HSE06 on r²SCAN geometries predicts that an O atom (bonded to 3 Ga; 3.01 Å from the defect) at interstitial H (charge +1; as a hydroxyl; nearest metals Ga at 2.5 Å, Ga at 2.7 Å, Ga at 2.7 Å, In at 2.7 Å and Ga at 3.3 Å) in In-Ga-O in the amorphous phase (In:Ga at. ratio 1:2) (remark: such values missed their lab check; a learned potential made the glass) has a ¹⁷O quadrupole coupling C_Q (eQV_zz/h) of 4.71 MHz.